Simulation summary

OH-terminated amorphous SiO₂ (4.1 OH nm⁻²), surface O atom (bonded to Si, and to Zr of the adsorbate; 0.2 Å below the adsorbate-free surface's top heavy atom; one of 3 alike) beside the adsorbed product of the step O-H* + (O)2Zr(NMe2)2* → (O)3Zr(NMe2)* + HNMe2 (earlier: Zr(NMe2)4 binds at O-H and loses NMe2 as HNMe2, then the grafted group loses NMe2 as HNMe2 to another O-H), coverage 0.69 per nm² | r2SCAN ΔSCF on r2SCAN+rVV10 geometries (remark: its lab check passed, but had no case like this; one small patch, and a learned potential made the glass; the surface is metastable, as it has a lower form; the product may have lower forms) | binding energy E_b of the oxygen 1s level with respect to the vacuum level of the surface without adsorbates (calibrated to one measured line) 536.87 eV | O 1s core-level shift with respect to the substrate line -1.33 eV | initial-state O 1s chemical shift referenced to the substrate signal -0.79 eV | ΔBE_final(O 1s) vs. substrate peak -0.54 eV